Compound; Symmetry; Case; Theory; Remark; Result
ScAlAs2; R-3m; S at the As position (S(As)), S doping level: 12.5%; PBE; doubtful; density of states within about 0.4 eV of the Fermi level 0.281 states/eV per atom
Sc3AlIn2N6; Pmm2; -; r2SCAN; -; volume 11.4 Å³ per atom
CuPt-ordered GaAlAs2; -; neutral As-site vacancy (V(As)) (next to 3 Al and 1 Ga), 28-atom simulation cell, with respect to the elemental phases; SevenNet-l3i5+D3(BJ) (machine-learned potential); -; formation energy 3.31 eV
TiSe; P63/mmc; (10-10) surface, 11.6 Å film; LDA; -; work function 4.10 eV
WMoN2; P-3m1; (10-10) facet, film 9.8 angstroms in thickness; PBE; -; work function 4.42 eV
VTaSe4; Cmmm; (100) facet, film 8.7 angstroms in thickness; PBE; -; magnetic moment 0.30 μB per atom
ScAlN2; P3m1; neutral Sc-site vacancy (V(Sc)), cell size N_atoms = 36; LDA; -; "net spin moment of the cell 3 μB; largest spin moment on one atom 0.457 μB"
RbAuI2Br; P-1; -; MS2; doubtful: it includes the strain energy of another functional's geometry; energy of mixing from RbAuI3 and RbAuBr3 in the C2/m structure 3.737 meV/atom